{"formula": "the gas-phase reaction Al(N(CH3)2)F2 → AlHF2 + CH3NCH2", "xc": "ωB97M-V//PBE0-D3(BJ)", "remark": "not checked against measurements", "enthalpy change for the reaction at 298 K [kJ/mol]": 175.6}
{"formula": "the reaction ZnI2* → ZnI* + I* on Mo(110)", "xc": "harmonic transition-state theory on optB88-vdW//rev-vdW-DF2", "remark": "the same calculation in rev-vdW-DF2 missed its lab check on barriers; a bond is so stretched that an adsorbate may be little more than its pieces; the barrier may be far too high, as the path may not begin at the reactant's lowest pose; the path may not begin at the reactant's pose; no saddle, as the path falls straight to the products", "log10 k_fwd (s⁻¹) at 200 °C": 4.5, "log10 k_fwd (s⁻¹) at 300 °C": 5.8, "log10 k_fwd (s⁻¹) at 400 °C": 6.7, "log10 of the reverse reaction rate per site in s⁻¹ at unit coverages and 300 °C": 2.3}